Simulation summary

the reaction Ir(EtCp)(cod)* + O* → Ir(cyclo[CCH2CH2CHCHCH2CH2CH])(EtCp)* + OH* on Ir(100) (cod: 1,5-cyclooctadiene) was studied in r2SCAN+rVV10//rev-vdW-DF2 (remark: the same calculation in rev-vdW-DF2 missed its lab check; a lower minimum lies just before the saddle), where its activation barrier from the separately adsorbed reactants equals 1.79 eV. Within optB88-vdW//rev-vdW-DF2, the step Al(CH3)3* + CuCl* → Al(CH3)3Cl* + Cu* on the η2-CuAl(001) surface terminated by Al/Cu (setting b < c < a) (remark: the same calculation in rev-vdW-DF2 missed its lab check; only an estimate, as no saddle converged; further bonds break past the saddle) is found to have an activation barrier from the separately adsorbed reactants of 0.60 eV. the reaction MoH2(EtCp)2* + H* → MoH(EtCp)2* + H2* on Mo(110) precovered with 9.1 H per nm² (surface cell area 1.75 nm²) was studied in rev-vdW-DF2 (remark: this method missed its lab check on clean surfaces' barriers; an adsorbate's ring lies on the surface, and has nearly left its metal; the barrier may be too high, as the path starts above the reactants' lowest state), where its activation barrier from the separately adsorbed reactants equals 2.45 eV. the reaction TiCpCl3* + H* → TiCl3* + CpH* on Si/Ti-terminated Ti5Si3(0001) was studied in RPBE//rev-vdW-DF2 (remark: the program warned about an electronic state; a much lower path may exist; DFT didn't follow the whole path), where its activation barrier from the separately adsorbed reactants equals 2.80 eV.